Ca6TiO8 (calcium titanium oxide) (Fm-3m) was studied in SevenNet-0 (machine-learned potential), where its Voigt–Reuss–Hill shear modulus equals 61.57 GPa, its Young's modulus (Voigt–Reuss–Hill average) equals 153.7 GPa, its C11 equals 180.1 GPa, its C12 equals 62.75 GPa, its C44 equals 63.58 GPa and its Poisson's ratio from the Hill-averaged bulk and shear moduli equals 0.248.
HfSnO4 (hafnium tin oxide) (Cmmm) (under uniaxial strain of +2% in the [100] direction) was studied in DFT (PBE), where its mean atomic volume equals 12.9 Å³ per atom.